formula	symmetry	case	method	remark	result
Na$_{6}$Ca(SO$_{4}$)$_{4}$	No. 5	-	r²SCAN+rVV10	-	atomic volume 12.7 Å³/atom
HfPtGa	No. 190	-	r²SCAN	-	formation energy -1.04 eV atom⁻¹
Ba$_{2}$AgNb$_{3}$O$_{10}$	No. 119	-	r²SCAN	-	formation energy -2.81 eV atom⁻¹
Sn5Ge3O12	R-3	-	r²SCAN	-	shear modulus μ 24 GPa; modulus of elasticity 59 GPa
Fe12Co9Ge2C6	Fm-3m	-	GGA-PBEsol	-	calculated density 8.93 g/cm^3; energy relative to competing phases 2 meV per atom; total density of states (TDOS) at E$_{F}$ 0.86 per eV per atom
Ta2Au2C	P-3m1	(0001) surface, slab: large	r²SCAN	-	ΔE_F* (r2SCAN) -0.19 eV
YTa$_{7}$O$_{19}$ (yttrium heptatantalate)	No. 188	-	r²SCAN	-	formation energy -3.20 eV atom⁻¹
Ba$_{2}$B$_{2}$O$_{5}$ (barium pyroborate)	No. 2	-	r²SCAN	-	atomic volume 15.8 Å³/atom
GaSCl	No. 160	(0001) surface	r²SCAN+rVV10	may be polar	surface energy γ 0.20 J/m²
SnGe2Si	Pc	-	r²SCAN	-	magnetic moment per atom 0.00 μB per atom
HfZrOs$_{4}$Si$_{2}$	No. 123	-	r²SCAN	-	formation energy -0.48 eV atom⁻¹
MgGa2SiP4	I-42m	-	G0W0 from r²SCAN, before the exciton	-	calculated fundamental gap from G0W0 without electron–hole interaction 2.41 eV
Li8Ti12B32Cl	R-3m	-	r²SCAN	-	weighted surface energy of the Wulff shape 0.58 J/m²; fraction of the Wulff shape covered by the predominant {hkl} family 85 %; particle flatness (Wulff model) 12.37; elongation of the equilibrium crystal habit 1; Wadell sphericity of the Wulff polyhedron 0.40
HfHg	P4/mmm	-	r²SCAN	-	formation energy -0.08 eV atom⁻¹
Nb12Sb7Te21	R3m	interstitial H	r²SCAN+rVV10	-	binding energy E$_{b}$ of one inserted H atom -0.99 eV; relaxation volume of one H interstitial 4.3 Å3; M$_{tot}$(host cell + one H atom) − M$_{tot}$(host cell) 0.00 Bohr magnetons
Cu$_{9}$Sn$_{8}$Bi$_{3}$	No. 166	-	r²SCAN+rVV10	-	formation energy 0.03 eV atom⁻¹
TiV$_{2}$C$_{2}$	No. 166	-	r²SCAN	-	calculated density 5.46 g/cm^3; energy relative to competing phases 8 meV per atom; cohesive energy per atom 6.59 eV atom⁻¹; total density of states (TDOS) at E$_{F}$ 0.29 per eV per atom
VCr2B4	Immm	-	r²SCAN	-	atomic volume 8.2 Å³/atom
FeCr$_{2}$S$_{4}$ (iron chromium sulfide)	No. 12	(20-1) surface	r²SCAN	-	surface energy γ 0.55 J/m²
Be$_{5}$Ge$_{2}$Si$_{3}$N$_{10}$	No. 21	-	r²SCAN	-	atomic volume 8.6 Å³/atom
Hf$_{2}$Ag$_{2}$N	No. 164	-	r²SCAN	-	shear modulus μ 37 GPa; modulus of elasticity 100 GPa
HfV11O18	P1	neutral O vacancy, O-rich	r²SCAN	-	formation enthalpy 5.82 eV
CdO$_{2}$ (cadmium peroxide)	No. 58	-	HSE	-	calculated VBM–CBM gap 2.69 eV
NaBaLaWO$_{6}$	No. 48	-	r²SCAN	-	depth of the electron polaron state below the conduction band minimum 1.07 eV; self-trapping energy of the electron polaron 0.24 eV; electron self-trapping energy at a metal or metalloid site 0.24 eV